1. monolayer MoS2 with a top-layer S vacancy fraction of 1/16, etch step PF3(g) → F (on 2 Mo) + PF2 (near the surface, with no covalent bond to it) (PF3 breaking its P-F bond), lateral cell size: 1.40 nm²: r2SCAN+rVV10 zero-point energy correction to the barrier relative to the adsorbed reactant -0.04 eV, zero-point energy correction to the TS energy with respect to the isolated reactants -0.03 eV, ΔZPE_ads (before reaction) 0.01 eV, ΔZPE_rxn (separated reactants → product) -0.03 eV
2. Na/Nb co-doped BaTiO3 perovskite (2 Na replacing Ba and 2 Nb replacing Ti per 8 f.u.), single SQS, zero stress, space group Cm: r2SCAN+rVV10 (remark: not checked against measurements) average Na–ligand bond length 2.746 Å, minimum Na bond distance d_min 2.574 Å, effective coordination number (ECoN) of Na 10.2, largest sodium shift from the ideal position 0.32 Å, average Ba–ligand bond length 2.822 Å, minimum Ba bond distance d_min 2.731 Å
3. interstitial O in amorphous In-Ga-Zn oxide (In:Ga:Zn = 5:1:3), mean over sites: HISS + transition-state theory with r2SCAN prefactors (remark: a learned potential made the glass; not checked against measurements; it may sooner change its charge at most sites; a lower hop is often missed) log10 of the lowest-barrier hop rate per second, charge 0, O-O bond passing to another pair of O, at 100 °C -10.6, log10 of the lowest-barrier hop rate per second, charge 0, O-O bond passing to another pair of O, at 250 °C -3.9, log10 of the lowest-barrier hop rate per second, charge 0, O-O bond passing to another pair of O, at 400 °C -0.1
4. rutile GeO2 (P42/mnm), Ni on Ge's site, charge -2, spin 1, about D2h symmetry, nucleus: Ni with 6 O at 1.99 to 2.01 Å, part of the defect and with the most spin: DD-PBE0 on HSE06 geometries (remark: transition-metal guests' couplings missed their lab check; much of the isotropic part may be the PAW potential's error; the orbital term is left out, and may be large) isotropic ⁶¹Ni hyperfine interaction 72.9 MHz
5. AlH(CH3) on Al/Rh-terminated RhAl(110) with 3.0 preadsorbed PF3 per nm², periodic surface cell of 1.01 square nanometres: r2SCAN+rVV10//rev-vdW-DF2 (remark: the same calculation in rev-vdW-DF2 missed its lab check on clean surfaces; a bond is so stretched that an adsorbate may be little more than its pieces) reaction energy for formation from Al(s) and CH4(g) -1.55 eV, change in adsorbate binding energy from the clean surface (positive = weakened, negative = strengthened) 0.01 eV
6. gaseous Ta(SiHClI)I4: ωB97X-D3(BJ) dipole moment μ 0.36 D
7. MgZnO2 (Pmc2₁) with 3.12% Mo on the Zn site, 6.6×10²⁰ Mo atoms/cm³, ordered alloy, periodic array of neutral dopants, at the undoped r2SCAN lattice, site symmetry 1, no spin-orbit coupling: LAK on r2SCAN geometries (remark: not checked against measurements; another form is close in energy, and other methods may prefer it; one dopant per cell can't show mixed charge states) free-electron-to-donor ratio n/ND 1
8. single niobium atom on the (110) face of tungsten: RPBE (remark: the same calculation in r2SCAN+rVV10 missed its lab check on metal adatoms) adatom adsorption energy, E_ads = E(slab+atom) − E(slab) − E(atom) -6.073 eV